Calculated properties

ωB97M-V//ωB97X-D3(BJ) run on reactant complex of the gas-phase protolysis Mo((CH3)3CN)2(N(CH3)2)2 + H2O2 → Mo((CH3)3CN)2(N(CH3)2)(OOH) + HN(CH3)2, singlet spin state (remark: not checked against measurements) finished: enthalpy change from the free reactants at 298 K = -33.8 kJ mol⁻¹
rev-vdW-DF2 run on HCO on Ir(100) finished: minimum bond length from adsorbed-species carbon to surface iridium = 2.07 Å, minimum bond length from adsorbed-species oxygen to surface iridium = 2.14 Å, adsorbate C–H bond length = 1.10 Å, adsorbate C–O bond length = 1.40 Å
r2SCAN meta-GGA run on Hf_Al near the a-HfO₂/a-Al₂O₃ interface, at a depth of 0.4 Å in amorphous Al₂O₃ from interface 1, 5-fold coordinated by O (remark: one site in one model; the glass itself may hold the carrier; not converged with the cell's size; the same calculation in HSE06 missed its lab check) finished: thermodynamic transition level ε(+1/0) relative to the valence band maximum of amorphous HfO₂ = 3.64 eV, thermodynamic transition level ε(0/-1) relative to the valence band maximum of amorphous HfO₂ = 3.75 eV
r2SCAN meta-GGA run on Al3Sc (Pm-3m), L12 structure, under a constant hydrostatic pressure of 4 GPa, in tension along [100], other stresses relaxed, stress and strain counted from the hydrostatic state (remark: past the first instability in r2SCAN) finished: min. Al-Al distance at max. stress (neighbors defined at zero strain) = 2.74 Å, longest Al–Al bond length at peak stress (bonds as defined in the unstrained crystal) = 3.26 Å, d_min(Al–Sc) at peak stress (neighbor pairs of the unstrained lattice) = 2.74 Å, largest separation of initially neighbouring aluminum and scandium atoms at the highest stress reached = 3.26 Å
PBEsol on r2SCAN geometries run on titanium monosilicide (TiSi) (Pnma), vacancy-assisted Cd migration, replacing silicon, paired with a silicon vacancy, with b < c < a (remark: the same calculation in r2SCAN missed its lab check; an upper bound) finished: extrinsic diffusion activation energy (fixed vacancy concentration) = 2.95 eV
HSE06 on r2SCAN geometries run on In-Ga-Zn oxide (amorphous, 1:3:6 metal atomic ratio), O atom (bonded to 1 Ga and 2 Zn; 2.38 Å from the defect) at an O vacancy (charge +2; the missing O was bonded to 2 Ga and 1 Zn; nearest metals Ga at 1.8 Å, Zn at 1.9 Å, Ga at 2.7 Å, In at 3.1 Å and Zn at 3.1 Å) (remark: such values missed their lab check; a learned potential made the glass) finished: ¹⁷O quadrupole coupling constant (C_Q) = -4.51 MHz
RPBE//rev-vdW-DF2 run on SiH₂Cl₂(ads) → SiHCl₂(ads) + H(ads) on iPr-amd-precovered (1.3 nm⁻²) Co/Si-terminated CoSi(100), 1.56 nm² cell, iPr-amd: N,N'-diisopropylacetamidinate (remark: it may split as it lands) finished: energy barrier for the surface reaction from the adsorbed initial state = 0.29 eV
ωB97M-V/SMD//B3LYP-D4 run on aqueous-phase oxidation of SiH(OH)-Si at its Si-Si bond (edge site, H-passivated Si10 cluster, (100) model) by H₂O₂ with HF, 3 extra waters included explicitly, relative to the preassociated etchant at 1 M, multistep oxidation path (remark: this method missed its lab check) finished: reactant-complex free energy at 25 °C, referenced to the free reactants = 15.1 kJ mol⁻¹, ΔG_TS1 vs. isolated reactants (Si–O bond making plus 5 H transfers, T = 25 °C) = 58.6 kJ mol⁻¹, free energy of the adduct intermediate relative to the isolated reactants at 25 °C = 36.1 kJ mol⁻¹, Gibbs free energy change from the free reactants to the second transition state (Si–O bond forms as the Si–Si and O–O bonds break, with 3 hydrogen transfers) at 25 °C = 73.8 kJ mol⁻¹, ΔGPC relative to isolated reactants (T = 25 °C) = -485.8 kJ mol⁻¹
r2SCAN-D4//ωB97X-D3(BJ) run on Mo(N(CH₃)₂)4(g) + HCOOH(g) → Mo(N(CH₃)₂)3(HCOO)(g) + HN(CH₃)₂(g) (remark: the same calculation in ωB97M-V missed its lab check on transition metals' reaction enthalpies) finished: ΔHr(T = 298 K) = -53.7 kJ mol⁻¹
r2SCAN-D4/SMD//B3LYP-D4 run on aqueous oxidation of the Ge-Ge bond of GeH-Ge at a corner of a ten-atom cage cut from germanium and capped with H, as on a (111) face (a cluster model of germanium) by H2O2, +3 explicit H2O, 1 M etchant, 1-step oxidation (remark: this method missed its lab check; B3LYP-D4 and ωB97M-V disagree, so the saddle may be misplaced; ωB97M-V's barriers for Ge and SiGe are far above those from measured etch rates) finished: largest free energy barrier at 25 °C measured from the reactants or any preceding minimum = 107.7 kJ mol⁻¹, log10 of the per-bond transition state theory rate in s⁻¹ at 25 °C in 1 M etchant = -6.1
binary-encounter-Bethe (BEB) theory on G0W0 levels//ωB97X-D3(BJ) run on gaseous In(O)H, name: hydridooxoindium (remark: not checked against measurements) finished: electron-impact TICS at 70 eV = 6.97 Å², electron-impact TICS at 100 eV = 6.95 Å², electron-impact TICS at 200 eV = 5.87 Å², electron-impact TICS at 500 eV = 3.68 Å², electron-impact TICS at 1000 eV = 2.31 Å²
r2SCAN meta-GGA run on amorphous ternary oxide containing indium and zinc in a mole ratio of 1 to 3, O atom (bonded to 4 Zn; 3.71 Å from the defect) at two interstitial H from a split H2 (charge 0; as one H on metal and a hydroxyl; the metals nearest to either H are Zn at 1.6 Å, Zn at 1.7 Å, Zn at 2.5 Å, Zn at 2.5 Å and In at 2.7 Å) (remark: not checked against measurements; a learned potential made the glass; includes a lasting rearrangement of the glass; with the core hole its sign may differ) finished: initial-state O 1s core-level binding energy shift relative to the O average in the defect-free film = -0.32 eV, initial-state chemical shift of the O 1s XPS binding energy from the same atom's defect-free value = 0.09 eV